DFT results

formula & space group & system & functional & remark & result \\
\hline
ordered Cs$_{0.5}$Rb$_{0.5}$Li$_2$As & Pmm2 & - & WC & - & mean atomic volume 25.5 Å3/atom \\
ordered GeS$_{0.5}$Se$_{0.5}$Te & P2 & - & B1WC & - & strong optical absorption onset E$_{onset}$ at 10 μm⁻¹ 2.237 eV; R(589 nm) 36.63 %; refractive index n (λ = 589 nm) 4.055; optical constant k at λ = 589 nm 0.201; refractive index n (λ = 193 nm) 1.940; optical constant k at λ = 193 nm 2.138 \\
Cd3Sn3S4Se2 & C2/m & - & r2SCAN meta-GGA & - & hole eff. mass (directional harmonic avg.) 0.416 m_e \\
MgLa$_2$HfO$_6$ & R3 & - & HSE06 hybrid DFT & - & computed smallest valence-to-conduction band gap at the same k-point 6.448 eV; optical transition energy (median) 10.41 eV \\
LiAlO2 & P63/mmc & at 12 GPa & r2SCAN meta-GGA & - & electron band mass 0.56 m_e \\
Hf$_2$Zr$_6$ON & Fm$\bar{3}$m & under uniaxial strain of +1% in the [110] direction & DFT (PBEsol) & - & density of electronic states g(E) within roughly 0.2 eV on either side of the Fermi level 0.773 states/eV per atom; ΔE vs. the undeformed cell 1.059 meV atom⁻¹; uniaxial stress σ (positive in tension) 1.965 GPa \\
UPtCu$_4$ & F$\bar{4}$3m & - & HSE06 hybrid DFT & - & computed VBM–CBM gap 0.45 eV \\
MgCuAs & I4$_1$md & - & r2SCAN meta-GGA & - & D$_{calc}$ 5.084 g cm⁻³; mean nearest-neighbour distance 2.512 Å; cell parameter a 3.867 Å; unit-cell edge length c 14.22 Å; average distance from the Mg site to its 12 nearest neighbors 3.007 Å \\
Au2In4Sn & I4mm & - & PET-OMat-S (machine-learned potential) & - & formation enthalpy -0.08 eV atom⁻¹ \\
Ba$_2$ScNbO$_6$ & Amm2 & (010)-plane biaxial strain: -1.5% & HSE06 hybrid DFT & - & computed smallest valence-to-conduction band gap at the same k-point 2.572 eV \\
Ni$_3$Cu$_3$Ga$_2$ & Pmmm & (010)-plane biaxial strain: +3% & r2SCAN meta-GGA & - & cell parameter a 3.723 Å; lattice parameter b 3.542 Å; unit-cell edge length c 7.128 Å; D$_{calc}$ 8.942 g cm⁻³; mean nearest-neighbour distance 2.499 Å; distance from copper to the closest atom in its first coordination shell 2.501 Å \\
Os$_2$Rh$_5$Cu & I4/mmm & - & DFT (PBEsol) & - & mean atomic volume 13.4 Å3/atom \\
PtRh$_5$Al$_6$ & Cmmm & - & PET-OMat-S (machine-learned potential) & without LO-TO splitting & maximum zone-center phonon frequency (no LO-TO splitting) 382 1/cm \\
Ti2PtCuAl2 & P-6m2 & -0.8% uniaxial strain along [1-100] & HSE06 hybrid DFT & - & density of electronic states g(E) within roughly 0.2 eV on either side of the Fermi level 0.565 states/eV per atom; ΔE vs. the undeformed cell 0.677 meV atom⁻¹; uniaxial stress σ (positive in tension) -1.773 GPa \\
Mg$_2$V$_2$O$_7$ & P$\bar{1}$ & - & HSE06 hybrid DFT & doubtful & electron band mass 4.08 m_e \\
Mn$_2$Zr$_2$CSi$_2$ & I4/mmm & - & DFT (PBEsol) & - & density of electronic states g(E) within roughly 0.2 eV on either side of the Fermi level 0.628 states/eV per atom; spin polarization ratio near the Fermi energy -17.14 %; largest on-site spin moment 0.849 μB; MAE (positive for easy axis) -0.002 meV atom⁻¹; K$_u$ -0.020 MJ/m³; orbital moment m$_{orb}$ of the most strongly magnetic element 0.007 μB \\
KTlO & C2/m & - & HSE12s & - & computed VBM–CBM gap 1.83 eV \\
ordered AlTe$_{0.5}$Se$_{0.5}$ & Ima2 & - & r2SCAN meta-GGA & - & density of electronic states g(E) within roughly 0.4 eV on either side of the Fermi level 0.082 states/eV per atom \\
Li$_2$CuAsS$_4$ & I$\bar{4}$2m & - & r2SCAN meta-GGA & - & mean atomic volume 19.2 Å3/atom \\
La2WO6 & Pmn21 & -1.5% biaxial strain in the (001) plane & TASK & - & electron band mass 1.78 m_e \\
C$_4$H$_{12}$F$_4$O$_2$Se$_2$Sn$_2$ & P$\bar{1}$ & at a pressure of 2 GPa & r2SCAN+D3(BJ)-ATM & - & electron band mass 1.26 m_e \\
TaNb3Ni8Cu4 & Fmm2 & at 2.5 GPa & PET-OMat-S (machine-learned potential) & - & mean atomic volume 12.5 Å3/atom \\
Sr$_2$NI & R$\bar{3}$m & - & TASK & doubtful & hole eff. mass (directional harmonic avg.) 3.616 m_e \\
ordered Mg$_{0.5}$Zn$_{0.5}$S$_{0.5}$Se$_{0.5}$ & R3m & +2% (10$\bar{1}$0) biaxial strain, out-of-plane dimension fixed & AM05 & - & ΔE vs. the undeformed cell 7.404 meV atom⁻¹; direction-averaged in-plane stress σ$_{ip}$ (positive for tension) 2.478 GPa \\
Mg$_6$TiO$_8$ & Fm$\bar{3}$m & under uniaxial strain of +1% in the [001] direction & r2SCAN meta-GGA & without LO-TO splitting & maximum zone-center phonon frequency (no LO-TO splitting) 670 1/cm \\
VNi$_2$Ge & P2$_1$/m & - & SevenNet-l3i5 (machine-learned potential) & without LO-TO splitting & maximum zone-center phonon frequency (no LO-TO splitting) 279 1/cm \\
PdCrO$_4$ & Cmmm & uud state & DFT (PBEsol) & - & magnetic moment 0.08 Bohr magnetons per atom \\
SrPbO3 & Imma & - & DFT (PBEsol) & doubtful & hole eff. mass (directional harmonic avg.) 0.762 m_e \\
AgGa2S3Br & Cm & on the lattice of AgGa2S3I & DFT (PBEsol) & - & Debye temperature Θ$_D$ from the average sound velocity 227.2 K \\
Hf$_4$WN$_4$ & I4/m & - & r2SCAN meta-GGA & - & mean atomic volume 12.2 Å3/atom \\
InSbSeTe$_2$ & R3m & at a pressure of 8 GPa & r2SCAN+D3(BJ) & - & cell parameter a 4.037 Å; unit-cell edge length c 27.48 Å; D$_{calc}$ 7.328 g cm⁻³; mean nearest-neighbour distance 2.846 Å; distance from tellurium to the closest atom in its first coordination shell 2.816 Å; longest center-to-vertex distance in the Te coordination polyhedron 2.893 Å \\
Nb$_8$Al & I4/mmm & - & PET-OMAD-S (machine-learned potential) & - & elastic tensor component C$_{44}$ 28.84 GPa; ν$_H$ 0.429; longitudinal wave velocity of the polycrystalline aggregate 4.637 km/s; speed of sound (shear waves, polycrystal) 1.639 km/s; Debye temperature Θ$_D$ from the average sound velocity 214.0 K \\